Calculated properties

When the palladium tin antimonide PdSnSb2 (space group Cmmm, no. 65) is calculated with optB88-vdW, the formation energy is -0.15 eV per atom.

When intermetallic YRh3Al2 (space group P6/mmm, no. 191) is calculated with DFT-r2SCAN, the formation energy is -0.95 eV per atom.

When the scandium hafnium oxide Sc2HfO4 (space group Cmmm, no. 65) is calculated with DFT-r2SCAN, the formation energy is -3.29 eV per atom.

We ran PET-OMat-S (machine-learned potential) on the hafnium zirconium gallium nitride HfZr5Ga3N3 (space group Cm, no. 8) and found that its formation energy is -1.16 eV per atom.

We ran r2SCAN-L on W6SiAs (space group Pm-3, no. 200) and found that its formation energy is 0.24 eV per atom.

We ran DFT-PBEsol on the magnesium gallium oxide Mg3Ga2O6 (space group R3m, no. 160) and found that its formation energy is -2.30 eV per atom.

We ran optB88-vdW on Cu2CaSiSe4 (space group I-42m, no. 121) and found that its formation energy is -0.70 eV per atom.

We ran DFT-r2SCAN on the barium calcium cadmium telluride BaCaCdTe3 (space group Cmcm, no. 63) and found that its formation energy is -1.51 eV per atom.